The Sc_Ta defect in C14 TaCo2 (No. 194) (1 in 12) was studied in SevenNet-l3i5 (machine-learned potential), where its ΔE_sub equals 0.05 eV.
Within hybrid DFT (HSE06), the Cl_Fe defect (site 2 of 2) in hexagonal BaFeO3 (1 in 6) (remark: doubtful) is found to have a ΔE_sub of 5.13 eV.
Within hybrid DFT (HSE06), the Zn_Al defect (site 1 of 5) in Ti3Ru8Al5 (No. 107) (1 in 10) is found to have a ΔE_sub of 2.16 eV.
Within DFT-PBEsol, the Pt_Pd defect in HfPd (No. 63) (1 in 12) is found to have a ΔE_sub of -0.93 eV.